compound	symmetry	case	functional	remark	result
(010)-oriented RuRhPtAl3 surface	Amm2, No. 38	6.2 Å thin film	r2SCAN+SOC	-	density of states N(E) averaged over approximately EF ± 0.2 eV 0.446 states/eV per atom
YIrBi	P-62m, No. 189	-	GGA-PBEsol	without LO-TO splitting	highest Γ-point phonon frequency 170 cm^-1